Simulation summary

The reaction O-Hf(C5H5)2Cl* + H2O → O-Hf(C5H5)2(OH)* + HCl (co-reactant's ligand exchange; following O-H* + HfCp2Cl2 → O-Hf(C5H5)2Cl* + HCl; the grafted Hf is bonded to one O of the surface) on α-cristobalite SiO2(101) surface with a single-silanol density of 4.9 nm⁻² (1.63 nm² slab cell) was studied in transition-state theory on ωB97M-V//r2SCAN+rVV10 (remark: r2SCAN+rVV10 missed its lab check on barriers; a higher saddle may lie on the way; the products lie above the transition state), where its log10 of the surface reaction rate constant in s⁻¹, starting from the adsorbed state, at 300 °C equals 2.8 and its log10 of the surface reaction rate constant in s⁻¹, starting from the adsorbed state, at 400 °C equals 4.2.
The reaction BH2* → BH* + H* (decomposition of an adsorbed fragment; the group's H moves to a surface Si atom that is three or more bonds from its site, and its B atom bonds to a surface Si atom that is two bonds from its site) at the two atoms of one dimer (Si-BH2 and Si-H) on otherwise clean 2×1-reconstructed Si(001) under an in-plane strain of +1.5% (2.44 nm² slab cell) was studied in transition-state theory on rev-vdW-DF2//r2SCAN+rVV10 (remark: r2SCAN+rVV10 missed its lab check on barriers; a bare dimer is flat rather than buckled in some state; a spin crossing wasn't calculated; on this stretched face a flat dimer may be lower; other bonds change too; the surface rearranged as it relaxed), where its log10 of the rate constant in s⁻¹ at 400 °C equals -0.2, its log10 of the rate constant in s⁻¹ at 600 °C equals 3.0, its log10 of the rate constant in s⁻¹ at 800 °C equals 5.0 and its log10 of the rate constant in s⁻¹ at 1000 °C equals 6.4.
Within transition-state theory on HSE06-D3(BJ)//r2SCAN+rVV10 with a CCSD(T) cluster correction, the reaction CH3* + H* → CH4(g) (recombinative desorption) at neighbouring atoms of two dimers in one row (Ge-CH3 and Ge-H) on otherwise H-passivated Si(001)-2×1 surface (2.36 nm² slab cell) (remark: r2SCAN+rVV10 missed its lab check on barriers; a state with two lone dangling bonds may have a lower, spin-polarized form) is found to have a log10 kIS→TS (k in s⁻¹, IS = start of the path) at 400 °C of -7.7, a log10 kIS→TS (k in s⁻¹, IS = start of the path) at 600 °C of -2.9, a log10 kIS→TS (k in s⁻¹, IS = start of the path) at 800 °C of 0.1 and a log10 kIS→TS (k in s⁻¹, IS = start of the path) at 1000 °C of 2.2.